Simulation summary

Cu5Al6 in Immm, (100) surface by r2SCAN meta-GGA -> work function 4.5 eV
Zr6CO in R32, #155, (10-14) surface by r2SCAN meta-GGA -> work function 3.3 eV
full-Heusler Rh2MnGe, (110) surface by r2SCAN meta-GGA -> work function 4.7 eV
Zr3P in P42/n, (110) surface by DFT (PBEsol) -> work function 3.2 eV
TaRuB in Pmma, (201) surface by r2SCAN+rVV10 -> work function 4.7 eV
Zr2TiN in Immm, #71, (001) surface by DFT (PBEsol) -> work function 3.3 eV
La2ScSi2 in P4/mbm, #127, (211) surface by r2SCAN+rVV10 -> work function 3.2 eV
Mn3Ir in P63/mmc, #194, (20-21) surface by r2SCAN meta-GGA -> work function 4.3 eV
SnIrS in P21/c, (001) surface by r2SCAN meta-GGA -> work function 4.8 eV
Ce2PI2 in P-3m1, #164, (0001) surface by r2SCAN+D4 -> work function 4.3 eV
WNi4 in I4/m, #87, (110) surface, treated as non-magnetic by r2SCAN meta-GGA -> work function 4.5 eV
TiTa2C3 in Immm, #71, (103) surface by DFT (PBEsol) -> work function 3.7 eV
BaAl2Ge2 in P-3m1, (10-11) surface by r2SCAN meta-GGA -> work function 3.2 eV
tetragonal CaSi2, (112) surface by r2SCAN meta-GGA -> work function 4.0 eV
CaIrSi3 in I4mm, #107, (100) surface by r2SCAN meta-GGA -> work function 4.1 eV
TiGeSi in C2/c, (13-1) surface by r2SCAN meta-GGA -> work function 4.2 eV